Simulation summary

| Crystal | Space group | Case | Method | Remark | Result |
|---|---|---|---|---|---|
| (111) surface of iridium with 25% of its fcc hollows occupied by oxygen in a 2×2 superstructure | - | N atom (bonded to 2 C and Si; one of 2 alike) of intact adsorbed SiMe2(NMe2)2, θ = 0.98 nm⁻² | r2SCAN+rVV10 | - | shortest N–C bond length 1.40 Å; max. N-C bond distance 1.46 Å; length of the N–Si bond 1.75 Å; height above the topmost non-hydrogen atom of the adsorbate-free surface 2.5 Å |
| H-atom loss on electron ionization of gaseous RuHF2 (products: RuF2⁺ + H + 2 e⁻) | - | - | PBE0-D3(BJ)//ωB97X-D3(BJ) | not checked against measurements | reaction threshold energy from thermochemistry at 0 K 12.58 eV |
| (2×1)-reconstructed Si(100) surface with each dimer atom capped by a single F | - | etch step (*Si)2(*SiF)SiF + H2O(g) + H2O(g) → (*Si)2(*SiF)Si(OH) + HF(g) + H2O(g) (H2O replacing F, with a second H2O as the proton's relay), cell area 1.18 nm² | HSE06-D3(BJ)//r2SCAN+rVV10 with a CCSD(T) cluster correction | not checked against measurements | total adsorption energy of the two co-adsorbed reactants (negative for exothermic adsorption) -1.00 eV; net energy change from isolated reactants to isolated products 0.27 eV; E(adsorbed products) − E(separated reactants) -0.67 eV; energy required to desorb both gaseous products 0.94 eV |
| Mo(c-CCHCHCHCHCH)(C6H6)* → Mo(C6H6)* + c-CCHCHCHCHCH* on Mo(110) | - | - | harmonic transition-state theory on r2SCAN+rVV10//rev-vdW-DF2 | the same calculation in rev-vdW-DF2 missed its lab check on barriers; the barrier may be too low, as DFT didn't follow the whole path; the barrier may be far too high, as the path may not begin at the reactant's lowest pose | log10 of the forward rate constant in s⁻¹ at 200 °C 0.4; log10 of the forward rate constant in s⁻¹ at 300 °C 2.7; log10 of the forward rate constant in s⁻¹ at 400 °C 4.3; log10 kb (s⁻¹ per site, unit coverages) at 300 °C 5.6 |
| wurtzite ZnO | P63mc | Li on Zn's site next to S on O's site, charge -1, atom: Zn with 3 O at 1.97 to 1.98 Å and 1 S at 2.23 Å, 2.2 Å from the defect | r2SCAN | - | ground-state partial charge on zinc from Bader analysis 1.18 e; change in Zn Bader charge relative to the perfect crystal -0.09 e |
| polar orthorhombic ZrO2 (space group 29) with a cation-site Ce fraction of 25% | - | mechanically free, single Zr24Ce8O64 SQS, monodomain, long axis as 1, polarization as 3, sign of P taken from the fluorite reference | HSE06 | not checked against measurements; the polar phase is strongly distorted | elastic constant C11 290 GPa; elastic constant C22 399 GPa; elastic constant C33 401 GPa; elastic constant C23 146 GPa; elastic constant C13 104 GPa; elastic constant C12 123 GPa |
| gas-phase dissociative ionization e⁻ + TiCpBr3 → TiBr3⁺ + Cp + 2 e⁻ | - | - | PBE0-D3(BJ)//ωB97X-D3(BJ) | not checked against measurements | reaction threshold energy from thermochemistry at 0 K 11.82 eV |
| Ga2O3 in the amorphous state | - | O atom (bonded to 3 Ga; 2.86 Å from the defect) at interstitial H (charge -1; as H on metal; nearest metals Ga at 1.6 Å, Ga at 2.4 Å, Ga at 2.6 Å, Ga at 2.9 Å and Ga at 2.9 Å) | HSE06 on r2SCAN geometries | such values missed their lab check; a learned potential made the glass; the structure isn't a minimum in HSE06; usually not the lowest form at this charge | NQCC C_Q for ¹⁷O 3.34 MHz |
| gas-phase reaction MoF4(OH) → MoF4 + OH | - | - | a collision-limit estimate on r2SCAN-D4//PBE0-D3(BJ) | not checked against measurements | maximum possible log10 k∞ at 200 °C, k∞ in s⁻¹ -20.9; maximum possible log10 k∞ at 300 °C, k∞ in s⁻¹ -14.2; maximum possible log10 k∞ at 400 °C, k∞ in s⁻¹ -9.4 |
| the gas-phase dissociative ionization e⁻ + MnH(CO) → Mn(CO) + H⁺ + 2 e⁻ | - | - | B2GP-PLYP-D3(BJ)//ωB97X-D3(BJ) | not checked against measurements; spin-contaminated; a ligand is only loosely held, with no true bond | reaction threshold energy from thermochemistry at 0 K 15.45 eV |
| 4H-SiC | P63mc | vacancy of C next to a vacancy of Si, 4H polytype, charge -3, spin 1/2, on the hexagonal site of C and the quasi-cubic site of Si, about Cs symmetry, nucleus: Si with 4 C at 1.88 Å, 3.06 Å from the atom with the most spin, mean of 2 alike | r2SCAN on HSE06 geometries | the isotropic part lacks core polarization | ²⁹Si isotropic hyperfine coupling constant -26.1 MHz; anisotropic part b of the silicon-29 hyperfine interaction (where A∥ = a + 2b) -2.25 MHz |
| Si–Ge bond oxidation in SiH(GeH3)2-GeH3 (SiGe cluster model) by aqueous H2O2 | - | concerted oxidation with 3 additional explicit waters, etchant concentration 1 mol L⁻¹ | PBE0-D3(BJ)/SMD//B3LYP-D4 | this method missed its lab check | Gibbs energy change ΔG for forming the prereaction complex from the separated reactants at 25 °C 28.4 kJ/mol; Gibbs energy of the transition state relative to the separated reactants (Si-O forms, Ge-O forms, Si-Ge breaks, O-O breaks and 3 H transfers, 25 °C) 125.5 kJ/mol; product-complex free energy at 25 °C, referenced to the free reactants -365.7 kJ/mol |
| Al/Ir-terminated IrAl(110) with adsorbed CHCNCH | - | - | optB88-vdW//rev-vdW-DF2 | the same calculation in rev-vdW-DF2 missed its lab check | formation energy w.r.t. CH4(g) + NH3(g) + H2(g) 4.72 eV |
| gas-phase dissociative ionization e⁻ + Ta(NtBu)(OH) → Ta(OH)⁺ + NtBu + 2 e⁻ | - | - | B2GP-PLYP-D3(BJ)//ωB97X-D3(BJ) | not checked against measurements; a ground state's spin is unsure | reaction threshold energy from thermochemistry at 0 K 13.20 eV |
| InGaZnO4 in the amorphous state | - | O atom (bonded to 2 In and 1 Ga; 3.34 Å from the defect) at an O vacancy holding one H (charge -1; as H on metal; the missing O was bonded to 3 In and 1 Ga; nearest metals Ga at 1.5 Å, Zn at 1.9 Å, Ga at 2.2 Å, Zn at 3.2 Å and Ga at 3.3 Å) | r2SCAN | such values missed their lab check; a learned potential made the glass; metals trap two of the electrons, and in HSE06 such forms are almost never as stable as charge +1 | NQCC C_Q for ¹⁷O 5.37 MHz; η (EFG) 0.52 |
| dissociative ionization of gaseous Pt(CO)2(PH3) by electron impact to give Pt(CO)(PH3) + CO⁺ + 2 e⁻ | - | - | CCSD(T)//ωB97X-D3(BJ) | not checked against measurements | reaction threshold energy from thermochemistry at 0 K 14.84 eV |
| single gas-phase pair of neutral Al and Cd atoms | - | spin treatment: unrestricted, state: lowest found | scalar-relativistic ωB97M-V | unlike r2SCAN's | N↑ − N↓ at 1.4 Å separation 1; N↑ − N↓ at 1.5 Å separation 1 |
| gas-phase dissociative ionization e⁻ + Pd(allyl)2 → Pd(allyl)⁺ + allyl + 2 e⁻ | - | - | PBE0-D3(BJ)//ωB97X-D3(BJ) | not checked against measurements | reaction threshold energy from thermochemistry at 0 K 9.27 eV |
| gas-phase reaction ZnH(OEt) → ZnH(OH) + C2H4 | - | - | transition-state theory on CCSD(T)//PBE0-D3(BJ) | not checked against measurements | log10[k∞(200 °C)/s⁻¹] -15.1; log10[k∞(300 °C)/s⁻¹] -10.0; log10[k∞(400 °C)/s⁻¹] -6.5 |
| single gas-phase pair of neutral V and Bi atoms | - | collision: head-on, energy: CM frame, electronic state: lowest found | scalar-relativistic ωB97M-V | not checked against measurements | internuclear separation at closest approach for E = 1000 eV 0.657 Å; internuclear separation at closest approach for E = 3000 eV 0.4707 Å |
| the gas-phase dissociative electron attachment e⁻ + IrO2 → IrO + O⁻ | - | - | B2GP-PLYP-D3(BJ)//ωB97X-D3(BJ) | not checked against measurements; includes a large, rough spin-orbit shift; a ground state's spin is unsure | reaction threshold energy from thermochemistry at 0 K 4.40 eV |
| N_O with added H near the a-HfO2/a-InGaZn4O7 interface | - | 2.7 Å into the a-InGaZn4O7 from interface 1 | HSE06 | one site in one model; not checked against measurements | Eb(H) referenced to H interstitial 5.8 Å inside a-InGaZn4O7, bound > 0, EF = EC of a-InGaZn4O7 1.35 eV |
| the reaction Al(C2H5)2(Cp)* → Al(C2H5)(Cp)* + C2H5* on Al/Rh-terminated RhAl(110) | - | - | rev-vdW-DF2 | this method puts whole depositions too far uphill | energy change of the surface reaction, each species adsorbed on its own -0.14 eV |
| amorphous oxide with a metal composition of In:Ga:Zn = 1:2:1 | - | O atom (bonded to 1 Ga and 2 Zn; 3.32 Å from the defect) at interstitial H (charge -1; as H on metal; nearest metals Ga at 1.7 Å, In at 2.1 Å, In at 2.4 Å, Zn at 2.8 Å and In at 3.0 Å) | r2SCAN | such values missed their lab check; a learned potential made the glass; usually not the lowest form at this charge; includes a lasting rearrangement of the glass | NQCC C_Q for ¹⁷O 5.16 MHz; η (EFG) 0.10 |
| polar orthorhombic (Pca21) Hf0.5Zr0.5O2 with La on 6.25% of the cation sites and compensating vacancies on 1.56% of the O sites | - | (111) film, -3% biaxial strain, one Hf15Zr15La2O63 SQS, lowest-barrier unconstrained switching path found, 32 f.u. | PBEsol | not checked against measurements | ferroelectric switching energy barrier 26.4 meV per formula unit |
| a shorted capacitor of wurtzite Al0.75Y0.25N (0001) between Si-ended CoSi2(111) electrodes | - | 8 cation planes thick, ordered alloy with zigzag chains of the rarer cation, fluorite-type CoSi2 strained to fit the film, abrupt single-domain model | r2SCAN+rVV10 | not checked against measurements | average out-of-plane polar off-centering of cations relative to anions in the bulk 0.57 Å |
| CH2C(CH2)CH2O on Ru(10-11) | - | - | rev-vdW-DF2 | this method missed its lab check | formation energy w.r.t. CH4(g) + H2O(g) + H2(g) 2.38 eV |
| product complex of the gas-phase protolysis CoCp2 + HCl → CoCpCl + CpH | - | spin doublet | ωB97X-D3(BJ) | - | distance between the H and C atoms that become bonded in the reaction 1.10 Å; Mayer bond order of the H–C bond formed in the reaction 0.92 |
| CH3CH(CH3)CH3 adsorbed on Al-terminated Al3Ti(110) | - | - | RPBE//rev-vdW-DF2 | the same calculation in rev-vdW-DF2 missed its lab check | adsorption energy (negative values indicate binding) 0.15 eV; energy of formation from CH4(g) and H2(g) 2.51 eV |
| the gas-phase reaction GaH2(NEt2) → GaH + HNEt2 | - | - | PBE0-D3(BJ) | - | size of the imaginary frequency along the reaction coordinate at the transition state 1377 cm-1; RTS(Ga-H) for bond breaking 1.631 Å; RTS(Ga-N) for bond breaking 2.019 Å; transition-state N-H bond length (bond being formed) 1.552 Å |
| an O vacancy in amorphous In-Ga-Zn oxide (In:Ga:Zn = 10:1:1) | - | 177-atom sample no. 3 | DD-PBE0 | a learned potential made the glass; not checked against measurements; corrected for the glass's own relaxation | depth of the thermodynamic transition level ε(+2/0) below the CBM, using the most stable site for each charge -0.46 eV |
| amorphous SiO2 with 4.1 OH/nm² | - | reaction [C4H12NSi]* + Ru(acac)2(CO)2 → [C4H12NSi]Ru(acac)2(CO)* + CO (Ru(acac)2(CO)2 = bis(acetylacetonato)dicarbonylruthenium) at a full inhibitor layer of bis(dimethylamino)dimethylsilane (bound by SiMe2(NMe2)2 + H* → SiC4H12N* + C2H7N; 2.1 per nm²), less one molecule per cell,, surface cell area 1.45 nm² | r2SCAN+rVV10 | not checked against measurements; one patch of a glass that a learned potential made; the reference layer relaxed to a lower form; the slab has a lower form | energy of the transition state with respect to the separated reactants 1.31 eV; reaction barrier from the adsorbed state 2.39 eV; ΔEr for forming the adsorbed products from the non-interacting reactants 0.42 eV; E(separated products) − E(separated reactants) 0.42 eV |